Computed values

DFT-PBE gives HgCdSe<sub>2</sub> (#156) (under 3 GPa) a softest optical mode frequency at q = 0 (negative if unstable) of 20.67 1/cm.

DFT-PBEsol gives TeSe (#123) (uniaxial [110] strain of -1.5%) a softest optical mode frequency at q = 0 (negative if unstable) of 88.19 1/cm.

MACE-MPA-0+D3(BJ) (machine-learned potential) gives ScSi<sub>2</sub>NbO<sub>8</sub> (#119) a softest optical mode frequency at q = 0 (negative if unstable) of 133.2 1/cm.

PET-OMat-S (machine-learned potential) gives ScVAs<sub>2</sub> (#166) a softest optical mode frequency at q = 0 (negative if unstable) of 162.6 1/cm.

DFT-PBE predicts that InBSb<sub>2</sub> (#115) (biaxially strained by -1% in the (001) plane) has a softest optical mode frequency at q = 0 (negative if unstable) of 40.40 1/cm.

DFT-PBEsol gives Al<sub>2</sub>PAs (#160) (biaxially strained by -2.4% in the (11-20) plane) a softest optical mode frequency at q = 0 (negative if unstable) of 76.96 1/cm and a one-third of the trace of the high-frequency dielectric tensor of 8.862.

DFT-PBEsol predicts that TiHfSi (P63/mmc) (+2.4% biaxial strain in the (0001) plane, other dimensions held) has a softest optical mode frequency at q = 0 (negative if unstable) of 103.0 1/cm.

PET-OMat-S (machine-learned potential) predicts that InAlN<sub>2</sub> (#156) (+2% (0001) biaxial strain, out-of-plane dimension fixed) has a softest optical mode frequency at q = 0 (negative if unstable) of 154.8 1/cm.

PET-OMAD-S (machine-learned potential) predicts that CaSr<sub>4</sub> (#166) has a softest optical mode frequency at q = 0 (negative if unstable) of 28.27 1/cm.

PBE+D3(BJ) predicts that CrO3 (Ama2) (-0.75% uniaxial strain along [001]) has a softest optical mode frequency at q = 0 (negative if unstable) of 75.55 1/cm, a one-third of the trace of the high-frequency dielectric tensor of 4.193 and a directionally averaged long-wavelength refractive index of 2.048. Experimentally, CrO3 (Ama2) has a refractive index of 1.874 (film, at 564 nm).

DFT-PBE predicts that CaSrSn<sub>2</sub>O<sub>6</sub> (#123) has a softest optical mode frequency at q = 0 (negative if unstable) of -125.3 1/cm.

SevenNet-0+D3(BJ) (machine-learned potential) predicts that Cd<sub>2</sub>SSe (#160) (biaxially strained by +1% in the (0001) plane) has a softest optical mode frequency at q = 0 (negative if unstable) of 36.75 1/cm.